Calculated properties

DFT (r2SCAN) run on La4Rh2Ga in Cc finished: DOS(E_F) = 0.82 per eV per atom
DFT (r2SCAN) run on SnRh₂LaGe in P4/nmm, #129 finished: DOS(E_F) = 0.58 per eV per atom
DFT (r2SCAN) run on AuZr₂Mg in P4mm, #99 finished: DOS(E_F) = 0.40 per eV per atom
r2SCAN+rVV10 run on Sc₆MgTe₈ in Fm-3m, #225 finished: DOS(E_F) = 0.41 per eV per atom
DFT (r2SCAN) run on Zn₃Cu₂V in P4/mmm, #123 finished: DOS(E_F) = 0.23 per eV per atom
DFT (r2SCAN) run on BaAg2BiF8 in Pmn21 finished: DOS(E_F) = 0.59 per eV per atom
r2SCAN+rVV10 run on Sr₂Ge₂Bi in P4/mbm, #127 finished: DOS(E_F) = 0.24 per eV per atom
DFT (r2SCAN) run on SrCu9Ge4 in I4/mcm finished: DOS(E_F) = 0.18 per eV per atom